Task: estimate the mTASK result for Rb5Cl4I (110) in C2/m, #12 (13.4 Å thick film) (remark: doubtful: the result may have an error that comes from the set-up or the analysis).
Answer: theoretical minimum vertical band gap 5.643 eV

Q: What does rev-vdW-DF2 give for the (11-20) surface of Hf2CSb in R-3m (5.1 Å film)?
A: The theoretical band-gap energy is 0.00 eV.

Task: estimate the MACE-MPA-0+D3(BJ) (machine-learned potential) result for neutral interstitial O (O_i) in Y3Sc2In2N7 in Imm2, #44 (28 atoms per supercell, pure elements as reference).
Answer: defect formation energy -0.22 eV

Task: estimate the DFT-LDA result for Sn2Ge2S6SeTe in Cm, #8 (remark: doubtful: it includes the strain energy of another functional's geometry).
Answer: heat of formation -0.42 eV per atom

Q: What does DFT (r2SCAN) give for YGa3Al2 in P-3m1, #164?
A: The electronic density of states near the Fermi level (within about 0.2 eV) is 0.196 states/eV per atom.

Q: What does DFT (PBEsol) give for Y3Fe4Ga4 in I-43m, #217?
A: The softest optical mode frequency at q = 0 (negative if unstable) is 83.08 cm⁻¹.

Q: What does HISS give for N-site Sb (SbN) in Ga4NPAs2 in Pmm2, #25 (substituted fraction x = 1/4) (remark: doubtful: the average over energy may be far from the value at the Fermi level itself, and can even change the other way)?
A: The electronic density of states near the Fermi level (within about 0.4 eV) is 0.003 states/eV per atom.

Q: What does OFR2 give for Pt3Sb2 in Ibam?
A: The electronic density of states near the Fermi level (within about 0.2 eV) is 0.314 states/eV per atom.

Task: estimate the TASK result for Al5NP3As in Imm2, #44 (remark: doubtful).
Answer: hole conductivity effective mass (directional harmonic mean) 0.459 mₑ

Task: estimate the DFT (r2SCAN) result for Al2Se2Te in Immm.
Answer: atomic volume 24.0 Å3/atom

Q: What does DFT (r2SCAN) give for the (11-20) surface of MnPtGe in P-6m2 (10.6 Å film)?
A: The magnetic moment is 1.38 Bohr magnetons per atom.

As measured, Ag2GeS3 (orthorhombic, Cmc21) has a density of 4.828 g/cm³ (calculated from lattice parameters, X-ray).
Q: What does hybrid DFT (HSE06) give for Ag2GeS3 in Imm2, #44?
A: The a-axis lattice constant is 3.753 Å, the lattice constant b is 11.82 Å, the unit cell dimension c is 6.075 Å, the calculated density is 4.740 g/cm³, the average nearest-neighbor distance is 2.323 Å and the separation of the closest pair of atoms is 2.162 Å.

Q: What does optB88-vdW give for W-site Zr (ZrW) (11-fold site) in WAl4 in Cm, #8 (substituted fraction x = 1/9)?
A: The electronic density of states near the Fermi level (within about 0.4 eV) is 0.310 states/eV per atom.

Task: estimate the HSE12s result for W substituting for Ti (site 2 of 2) in Ti3NbGe8 in C222 (1 in 6).
Answer: electronic density of states near the Fermi level (within about 0.4 eV) 0.317 states/eV per atom

Q: What does PET-OMAD-S (machine-learned potential) give for neutral Mo on the Te site (MoTe) (3-fold site) in MoSn3S4Te4 in Cm, #8 (24 atoms per supercell, pure elements as reference)?
A: The defect formation energy is 1.97 eV.

Task: estimate the DFT (r2SCAN) result for Sr2ScO3Cl in P4/nmm.
Answer: hole conductivity effective mass (directional harmonic mean) 1.701 mₑ